r²SCAN on HSE06 geometries predicts that Ge_La in hexagonal La2O3 (charge 0, spin 1/2, about C3v symmetry, nucleus: La with 7 O at 2.34 to 2.78 Å, 6.65 Å from the atom with the most spin) (remark: this charge is never the stable one; the isotropic part lacks core polarization) has an isotropic ¹³⁹La hyperfine coupling a of 6.37 MHz and an axial ¹³⁹La hyperfine coupling b (A∥ = a + 2b) of 0.17 MHz.